First-principles data

wurtzite ZnO (P63mc), Mg on Zn's site next to a vacancy of Zn, charge +1, spin 3/2, about Cs symmetry, nucleus: Zn with 4 O at 1.94 to 2.01 Å, 3.97 Å from the atom with the most spin, mean of 2 alike
functional: HSE06
remark: the isotropic part lacks core polarization
isotropic part of the zinc-67 hyperfine coupling: -6.15 MHz
axial hyperfine parameter b(⁶⁷Zn) (where A∥ = a + 2b): -0.59 MHz

gas-phase reaction CHCF → CHC + F
functional: a collision-limit estimate on PBE0-D3(BJ) with Lindemann falloff
remark: not checked against measurements
log10 of the upper-bound rate coefficient in s⁻¹ (300 °C, 100 Pa N2 buffer gas): -36.2

low-density a-InGaZnO4 (ρ = 5.53 g/cm³), In atom (bonded to 4 O at 2.03 to 2.08 Å), defect-free, quenched sample 6
functional: LAK on r²SCAN geometries
remark: such values missed their lab check, which had only other elements; a learned potential made the glass
nuclear quadrupole interaction constant C_Q(¹¹⁵In): -184 MHz

CCHCH2CHC(ads) → CCHCHCHC(ads) + H(ads) on the Ir(111) surface
functional: harmonic transition-state theory on rev-vdW-DF2
remark: this method missed its lab check on barriers
200 °C forward rate constant, log10(k/s⁻¹): 3.2
300 °C forward rate constant, log10(k/s⁻¹): 5.0
400 °C forward rate constant, log10(k/s⁻¹): 6.2
log10 of the backward rate constant in site⁻¹ s⁻¹ at 300 °C and unit coverages: 3.7

zinc-blende BP (F-43m), interstitial Li, with the pure elements as reservoirs
functional: rev-vdW-DF2 with HSE06 band edges
remark: a lower state may be missing; not checked against measurements
formation energy with the Fermi level at midgap: 1.26 eV
ground-state defect charge for EF − EV = Eg/2: 1 e

amorphous In-Ga-Zn-O (In:Ga:Zn = 1:1:4), O atom (bonded to 3 In and 1 Zn; 3.87 Å from the defect) at interstitial H (charge -1; as H on metal; nearest metals In at 1.8 Å, Ga at 2.4 Å, Zn at 2.6 Å, Zn at 2.7 Å and Ga at 3.3 Å)
functional: r²SCAN
remark: not checked against measurements; a learned potential made the glass; usually not the lowest form at this charge; without the cell's charged background, about 0.2 eV higher per unit of positive charge; with the core hole its sign may differ
initial-state O 1s core-level binding energy shift relative to the O average in the defect-free film: 0.05 eV
O 1s binding energy shift without final-state effects, relative to the same atom in the absence of the defect: 0.03 eV

bare Ru(0001), reaction C3H7O* → C3H6 + O* + H* at a full inhibitor layer of isopropanol (bound by iPrOH → C3H7O* + ½ H2; 3.8 per nm²), 1.57 nm² cell
functional: r²SCAN+rVV10
remark: this method missed its lab check on layers' densities and losses; other bonds change too; the products may lie far above their lowest places
reaction energy with products adsorbed: 0.13 eV

gas-phase reaction WF5(OH) → WF5 + OH
functional: CCSD(T)//PBE0-D3(BJ)
remark: not checked against measurements
BDE at 298 K: 405.1 kJ mol⁻¹

gas-phase dissociative ionization e⁻ + GaH2(NMe3) → GaH2 + NMe3⁺ + 2 e⁻
functional: r²SCAN-D4//ωB97X-D3(BJ)
remark: not checked against measurements
Eth (thermochemical, 0 K): 8.44 eV

GaN(10-10) with one NH2 on each surface Ga atom and one H on each surface N atom, surface Ga atom (bonded to 3 N, and to N of the adsorbate; 1.8 Å below the adsorbate-free surface's top heavy atom) beside the adsorbed product of the step NH2* + aniline → NHPh* + NH3, coverage 1.01 per nm²
functional: r²SCAN+rVV10
remark: the product may have lower forms
bond length d(Ga-N): 1.95 Å
Ga–N(ads) bond length: 1.90 Å

Ga-Zn-O in the amorphous phase (Ga:Zn at. ratio 1:2), O atom (bonded to 2 Ga and 1 Zn at 1.82 to 1.98 Å) (the higher in coupling of 2 such), defect-free, quenched sample 1
functional: HSE06 on r²SCAN geometries
remark: such values missed their lab check; a learned potential made the glass
¹⁷O quadrupole coupling C_Q (eQV_zz/h): 6.27 MHz

isolated neutral He–Nb atom pair, lowest electronic state found, classical scattering by the repulsive part of the potential, by centre-of-mass energy
functional: scalar-relativistic PBE0
remark: not checked against measurements
transport cross-section σtr at E = 100 eV: 1.63 Å²
transport cross-section σtr at E = 300 eV: 0.815 Å²
transport cross-section σtr at E = 1000 eV: 0.320 Å²
transport cross-section σtr at E = 3000 eV: 0.110 Å²

Al in place of Hf paired with a vacancy of O at the 180° domain wall on (110) in polar orthorhombic (Pca21) Hf0.5Zr0.5O2, with the tetragonal pattern reversed and the polar layers in register, cations ordered in planes that alternate along c, charge +1, defect at (0, 0, 0) and (0.25, -0.25, 0.25) of the non-polar parent's cell, 3-fold O site, one defect per 74 Å² of wall, wall moving with oxygen crossing the cation plane
functional: PBEsol on r²SCAN+rVV10 geometries
remark: not checked against measurements; depends on the cell's width; an upper bound; uncorrected for its images' field, which can attract the wall
ΔE‡ of the domain-wall step through the defect, easier direction: 0.257 eV
activation energy for the domain wall to step through the defect (harder direction): 0.770 eV
overall activation energy for the domain wall to cross the defect, easier direction: 0.863 eV
highest overall energy barrier for domain-wall motion past the defect in the harder direction: 0.863 eV

aluminum nitride (AlN) (P63mc), wurtzite structure, in biaxial tension in (10-10), equal strains in the plane, free along its normal
functional: r²SCAN
lowest normal-mode frequency of a small supercell at biaxial strain ε = 14% (centre-of-mass translations omitted, negative for an unstable mode): 4.60 THz

amorphous HfO2 with 6.7 OH per nm², reaction O-H* + HfCp2Cl2 → O-Hf(C5H5)Cl2* + CpH (HfCp2Cl2 = dichlorobis(cyclopentadienyl)hafnium) at a full inhibitor layer of aniline (bound by aniline + OH* → C6H6N* + H2O; 4.2 per nm²), less one molecule per cell,, 1.19 nm² cell
functional: rev-vdW-DF2//r²SCAN+rVV10
remark: not checked against measurements; one patch of a glass that a learned potential made; other bonds change too
E(adsorbed products) − E(separated reactants): 0.20 eV
energy of the separated products relative to the separated reactants: 0.27 eV

rutile tin dioxide, yttrium on the tin site (Y_{Sn}), charge -1, atom: O with 2 Sn at 2.00 to 2.02 Å and 1 Y at 2.21 Å, 2.2 Å from the defect
functional: r²SCAN ΔSCF
remark: such values missed their lab check
change in oxygen 1s binding energy from its perfect-crystal value: -0.92 eV
initial-state O 1s binding-energy shift with respect to the pristine crystal: -1.07 eV
final-state term of the O 1s CLS (referenced to the defect-free bulk): 0.15 eV

Na single atom on pristine 1T-phase SnS2 monolayer, free-standing
functional: HSE06+rVV10 on r²SCAN+rVV10 geometries
remark: not checked against measurements
out-of-plane migration barrier through the layer from the landing site: 4.01 eV

gaseous LaCp, name: (cyclopentadienyl)lanthanum
functional: CCSD(T)//ωB97X-D3(BJ)
remark: not checked against measurements; a ground state's spin is unsure; spin-contaminated
EA_vert: 0.73 eV
adiabatic electron affinity EA_ad: 0.77 eV

rutile cell of 8 TiO2 formula units with substitution of 1 Zn for Ti and 2 F for O, lowest arrangement found, stress-free, space group C2/m, the ideal rutile cell's axes a ≤ b
functional: LDA
remark: not checked against measurements
a-axis length: 4.574 Å
lattice constant b: 4.574 Å
lattice parameter c: 2.935 Å
cell volume per formula unit: 30.69 Å3
max(abs(α − 90°), abs(β − 90°), abs(γ − 90°)): 1.4 degrees

barium titanate (BaTiO3) (P4mm), tetragonal perovskite structure, in tension along [001], other stresses relaxed
functional: r²SCAN
remark: in r2SCAN the structure is unstable, or nearly so, even before it's strained; the structure may change to another form before the highest stress
σ_true at 42.5% tensile strain: 13.6 GPa
σ_true at 45% tensile strain: 15.3 GPa
σ_true at 47.5% tensile strain: 16.9 GPa
σ_true at 50% tensile strain: 18.4 GPa
σ_true at 52.5% tensile strain: 19.0 GPa
σ_true at 53.6% tensile strain: 19.2 GPa

[Ru(C2H3O2)2(H2O)4]⁺(aq), octahedral, doublet, ligand bound by 2 carboxyl O; ligand, in any protonation state: acetate
functional: ωB97M-V/SMD//B3LYP-D4 with no outer waters
ligand carboxyl O–Ru Wiberg bond order: 0.51
lowest Ru–H2O bond order (Wiberg): 0.30
maximum ruthenium–water bond order (Wiberg): 0.38

amorphous In-Ga-Zn-O (In:Ga:Zn = 3:1:2), O atom (bonded to 1 In, 1 Ga and 2 Zn at 1.85 to 2.54 Å), defect-free, quenched sample 7
functional: r²SCAN
remark: such values missed their lab check; a learned potential made the glass
¹⁷O quadrupole coupling C_Q (eQV_zz/h): 3.62 MHz
quadrupolar asymmetry parameter ηQ: 0.51

non-crystalline SiO2 bearing 4.1 fluorine atoms per nm², etch step (*O)SiF3 + CF2(g) → SiF3-CF2-*O (CF2 inserting into the Si-O back bond; once the site has reacted with 1 HF), at a site with one Si that starts bonded to F at 1.56, F at 1.57, F at 1.57 and O at 1.61 Å, whose 1.61 Å bond breaks, 1.45 nm² cell
functional: transition-state theory on HSE06-D3(BJ)//r²SCAN+rVV10 with a ωB97M-V cluster correction
remark: r2SCAN+rVV10 missed its lab check on barriers; one patch of a glass that a learned potential made; one site of one small amorphous model; the surface is metastable, as it has a lower form
log10 of the forward rate per vacant site (s⁻¹) from the gas at a reactant partial pressure of 1 Torr and 25 °C: -11.8
log10 of the forward rate per vacant site (s⁻¹) from the gas at a reactant partial pressure of 1 Torr and 250 °C: -6.7
log10 of the forward rate per vacant site (s⁻¹) from the gas at a reactant partial pressure of 1 Torr and 600 °C: -3.8
log10 of the rate constant in s⁻¹ for passage from the adsorbed state through the TS at 25 °C: -4.3
log10 of the rate constant in s⁻¹ for passage from the adsorbed state through the TS at 250 °C: 1.6

amorphous In-Ga-Zn-O (In:Ga:Zn = 10:1:1), In atom (with a share of the trapped electrons; neighbours O at 2.16, 2.17, 2.18, 2.23 and 2.33 Å; nearest metal In at 3.15 Å; 2.03 Å from the defect) at an O vacancy (charge 0; the missing O was bonded to 3 In; nearest metals In at 1.9 Å, In at 2.0 Å, In at 2.3 Å, In at 3.5 Å and In at 3.8 Å)
functional: HSE06 ΔSCF on r²SCAN geometries
remark: not checked against measurements; a learned potential made the glass; it may ionize in a larger cell
EB(In 3d) − ⟨EB(In 3d, defect-free film)⟩: -0.47 eV

CH3/C54-TiSi2(131) adlayer (Si/Ti-terminated substrate, axes a < b < c), 1.11 nm² cell
functional: rev-vdW-DF2
remark: not checked against measurements; the surface itself rearranges; at best metastable in rev-vdW-DF2; a forced packing, past saturation
average adsorption energy per adsorbate at a coverage of 12.7 nm⁻² (negative if bound): -1.45 eV

PH3 adsorbed on Si(111), with one H on each top Si atom, coverage 0.87 per nm², intact
functional: RPBE-D3//r²SCAN+rVV10
remark: not checked against measurements
adsorption energy (negative if bound): -0.14 eV

tantalum hemicarbide (Ta2C) (P-3m1), vacancy-assisted molybdenum migration, on Ta's site, paired with a vacancy of Ta, rich limits set by the pure elements or spontaneous vacancies, ignoring other compounds
functional: RPBE on r²SCAN geometries
remark: the same calculation in r2SCAN missed its lab check; diffusion in real samples may be far faster
activation energy of diffusion with equilibrium vacancies, Ta-rich: 8.20 eV
activation energy of diffusion with equilibrium vacancies, C-rich: 7.21 eV

pristine NiAl (110) facet, In atom (bonded to 3 Cl, and to Ni of the surface) of intact adsorbed InCl3, coverage 1.08 per nm²
functional: RPBE ΔSCF on r²SCAN+rVV10 geometries
remark: its lab check passed, but had no case like this; its calibration, in a metal, may not carry over
In 3d5/2 core-electron binding energy (CEBE) from EF on a scale anchored to one measured line: 444.39 eV

uncovered (0001) face of cobalt, C atom (in C5H5Mg; bonded to H, 2 C and Mg; one of 5 alike) of reacted MgCp2 (split into C5H5Mg (on Co) and C5H5 (on Co)), coverage 1.19 per nm²
functional: r²SCAN on r²SCAN+rVV10 geometries
remark: other products may be lower; the hole is probably overscreened in this small cell; a charge-transfer final state, so the main line may lie higher
atoms-in-molecules (AIM) charge on C with the core vacancy present and its charge counted: -1.29 e
change in adsorbate Bader electron population from the ground state to the core-hole state (overestimates electron transfer): 0.64

amorphous In-Ga-Zn-O (In:Ga:Zn = 5:1:3), In atom (with a share of the trapped electrons; neighbours O at 2.18, 2.19, 2.28, 2.31 and 2.52 Å; nearest metal In at 2.91 Å; 1.89 Å from the defect) at an O vacancy holding one H (charge -1; as H on metal; the missing O was bonded to 2 In, 1 Ga and 1 Zn; nearest metals In at 1.8 Å, In at 1.9 Å, In at 2.7 Å, In at 3.3 Å and Ga at 3.6 Å)
functional: HSE06 ΔSCF on r²SCAN geometries
remark: not checked against measurements; a learned potential made the glass; it may ionize in a larger cell; metals trap two of the electrons, and in HSE06 such forms are almost never as stable as charge +1; without the cell's charged background, about 0.2 eV higher per unit of positive charge
EB(In 3d) − ⟨EB(In 3d, defect-free film)⟩: -0.44 eV

BF3(ads) → BF2(ads) + F(ads) on the W(110) surface
functional: RPBE//rev-vdW-DF2
activation barrier relative to the adsorbed reactant: 0.26 eV
Ea,app (from the gas-phase reactant): 0.33 eV

amorphous Al2O3 with 7.2 OH per nm², reaction [C8H17S]* + Mo(CO)6 → [C8H17S]Mo(CO)5* + CO at a full inhibitor layer of 1-octanethiol (bound by OctSH + OH* → C8H17S* + H2O; 4.5 per nm²), 1.11 nm² cell
functional: rev-vdW-DF2//r²SCAN+rVV10
remark: not checked against measurements; a higher saddle may lie on the way; an unconfirmed saddle; one patch of a glass that a learned potential made; the slab has a lower form
transition-state energy referenced to the reactants at infinite separation: 2.34 eV
activation barrier relative to the adsorbed state: 2.69 eV